Q: What does r²SCAN give for zinc-blende GaSb (F-43m) (at 2 GPa)?
A: The H − HWZ is -10.91 meV per atom.

Q: What does LDA give for NiAs-type magnesium telluride (external pressure of 3 GPa)?
A: The H − HWZ is -112.0 meV per atom.